formula & space group & system & method & remark & result \\
\hline
ZrHfO4 & Pc & W_{Hf}–H_{i} center, overall spin moment 2 μB when the defect charge is -1, 1 μB when it is -2, metastable arrangement when it is -2 & r2SCAN & such values missed their lab check & relaxation energy (charge -1, from the geometry of charge -2) 1.14 eV; Huang Rhys factor (charge -1, from the geometry of charge -2) 52; effective phonon energy (charge -1, along the -1/-2 configuration coordinate) 18 meV; effective phonon energy (charge -2, along the -1/-2 configuration coordinate) 19 meV \\
complex formed between Si(CH3)3(OCH3) and SiCl(OSiH3)3 in the gas phase before they react to yield SiCl(CH3)3 and Si(OCH3)(OSiH3)3 & - & singlet; second reactant: a molecular model of a chloride; surface modeled: silica & ωB97M-V//ωB97X-D3(BJ) & not checked against measurements & enthalpy at 298 K relative to the separated reactants -32.9 kJ/mol \\
amorphous phase of In-Ga-Zn-O with 1:4:1 cation stoichiometry & - & Ga atom (bonded to 4 O; 3.40 Å from the defect) at interstitial H (charge -1; as H on metal; nearest metals Ga at 1.7 Å, Ga at 1.8 Å, Ga at 2.6 Å, Zn at 2.7 Å and In at 3.1 Å) & r2SCAN & not checked against measurements; a learned potential made the glass; usually not the lowest form at this charge; without the cell's charged background, about 0.2 eV higher per unit of positive charge; with the core hole its sign may differ & initial-state Ga 1s binding-energy shift (relative to its element's mean in the defect-free film) -0.23 eV; initial-state Ga 1s binding-energy shift (relative to the same atom without the defect) -0.17 eV \\
α-cristobalite SiO2(101) with 4.9 Cl per nm² & - & etch step (*O)3SiCl + HF(g) + HF(g) → (*O)2SiClF + *OH + HF(g) (HF breaking the Si-O back bond, with a second HF as the proton's relay), 1.63 nm² cell & r2SCAN+rVV10 & this method missed its lab check on barriers; a better way to the gas may need less & overall barrier (largest rise from any state to a later one, desorption included) 1.16 eV \\
H interstitial in amorphous In-Si-O (In:Si = 14:1) & - & sample #1 (152 atoms), Fermi level at the CBM, relative to ½H2 & r2SCAN & a learned potential made the glass; not checked against measurements & formation energy at the most stable site (charge +1) -1.59 eV; formation energy at the most stable site (charge -1, counting only the hydride at -1) 1.20 eV \\
initially bare Ge(100), with buckled dimers (p(2×2)), then modified (added HCl: 0.8 per nm²) & - & recoil ejection of H from the surface, kick along the outward normal to the H atom, which has 1 H-Ge bond to the surface and lies 0.52 Å below the highest atom, 1.28 nm² cell at 0 K, one trajectory after a recoil of 3.266 eV & r2SCAN molecular dynamics & - & gain in potential energy (at 2.28 fs) 1.04 eV; gain in potential energy (at 5.35 fs) 2.29 eV; gain in potential energy (at 10 fs) 2.80 eV; gain in potential energy (at 16.69 fs) 3.01 eV \\
aqueous-phase scission of the silicon–oxygen bond in Si(OH)F2-OSiH3 (a molecular model for SiO2) by H3PO4 & - & 1 further explicit water, etchant at 1 mol/L, associative path & ωB97M-V/C-PCM//B3LYP-D4 & this method missed its lab check & Gibbs energy barrier at 25 °C (largest rise from the reactants or any minimum reached first) 59.9 kJ/mol; log10 of the Eyring rate per bond in s⁻¹ (25 °C, 1 mol/L of etchant) 2.3 \\
zinc-blende GaAs & F-43m & W_{i} defect, charge +1, spin 1/2, about C3v symmetry, nucleus: As with 4 Ga at 2.37 to 2.46 Å, 5.11 Å from the atom with the most spin & DD-PBE0 on HSE06 geometries & - & quadrupole coupling eQVzz/h of ⁷⁵As 45.9 MHz; net spin on the atom (in its Voronoi cell) 0.035 electrons \\
initially bare Nb(110), after adsorbing 13.0 H per nm² & - & removal of one surface atom as Nb(g), 0.92 nm² cell & rev-vdW-DF2//r2SCAN+rVV10 & not checked against measurements; an upper bound & removal energy (at the easiest site found, with any ligands taken from the surface) 8.96 eV \\
4H-SiC & P63mc & N on C's site next to Ti on Si's site, 4H polytype, charge 0, spin 1/2, on the hexagonal site of C and the quasi-cubic site of Si, about Cs symmetry, nucleus: Ti with 3 C at 2.01 to 2.13 Å and 1 N at 2.11 Å, part of the defect and with the most spin & HSE06 & transition-metal guests' couplings missed their lab check; much of the isotropic part may be the PAW potential's error; the orbital term is left out, and may be large & isotropic ⁴⁷Ti hyperfine coupling a 33.9 MHz \\
selenium-doped GaSb (F-43m) with a dopant concentration of 2.7×10²⁰ atoms/cm³ (1.56% of the antimony replaced) & - & periodically repeated neutral impurity, at the pure host's r2SCAN+rVV10 lattice constants, SOC not included & r2SCAN & not checked against measurements; the sampled k-points may miss some valleys & Fermi level above the conduction band edge 0.614 eV \\
Cu2O & Pn-3m & Zn_{Cu}–Zn_{Cu} center, most stable geometry for each charge state & HSE06 & the pair may not be bound; not checked against measurements & relaxation volume (charge +2, Fermi level at the valence band top) 4.4 Å³; relaxation volume (charge +2, Fermi level at the conduction band bottom) 12.1 Å³; slope of the formation energy with tensile biaxial strain in the (001) plane (charge +2, Fermi level at the valence band top, minimum over orientations) -18 meV/%; slope of the formation energy with tensile biaxial strain in the (001) plane (charge +2, Fermi level at the valence band top, maximum over orientations) -5 meV/%; slope of the formation energy with tensile strain under uniaxial stress along [110] (charge +2, Fermi level at the valence band top, minimum over orientations) -13 meV/%; slope of the formation energy with tensile strain under uniaxial stress along [110] (charge +2, Fermi level at the valence band top, maximum over orientations) 0 meV/% \\
amorphous HfO2 on an amorphous InGaZn4O7 substrate & - & Zn atom (bonded to 3 O at 1.99 to 2.06 Å and 1 N at 2.00 Å; bonded to the added N; 7.0 Å into the amorphous InGaZn4O7 from the interface) at N on O's site with added H (charge 0; 6.8 Å into the amorphous InGaZn4O7 from the interface) in a stack & HSE06 & one small model of the interface & intrinsic-atomic-orbital (IAO) charge of Zn (ground state) 1.49 e \\
bare Pt(111) & - & ordered monolayer of the phosphonic acid C6H6F9O3P (R-PO(OH)2 → RPO3H* + ½ H2, R = 1H,1H,2H,2H-perfluorohexyl), 3 molecules per nm², 1 per cell & rev-vdW-DF2 & this kind of calculation missed its lab check & monolayer thickness (from the uncoated surface's top atom to the molecules', not counting H) 9.4 Å \\
rhombohedral Bi2Se3 & R-3m & interstitial Si, in the growth that favours it most, with chemical potentials relative to the elements of -0.19 eV for Si & r2SCAN+rVV10 with HSE06 band edges & a lower state may be missing; not checked against measurements & formation energy with Fermi level at valence band top (charge +4) -1.29 eV; formation energy with Fermi level at valence band top (charge +2) -0.19 eV; formation energy with Fermi level in mid gap 0.32 eV \\
amorphous In-Zn oxide (In:Zn = 5:1) & - & O atom (bonded to 3 In; 1.73 Å from the defect) at an O vacancy holding two H (charge +2; as one H on metal and a hydroxyl; the missing O was bonded to 3 In; nearest metals In at 1.9 Å, In at 2.2 Å, In at 2.7 Å, In at 3.1 Å and In at 3.3 Å) & r2SCAN & not checked against measurements; a learned potential made the glass; without the cell's charged background, about 0.2 eV higher per unit of positive charge; with the core hole its sign may differ & initial-state O 1s binding-energy shift (relative to its element's mean in the defect-free film) -0.37 eV; initial-state O 1s binding-energy shift (relative to the same atom without the defect) 0.48 eV \\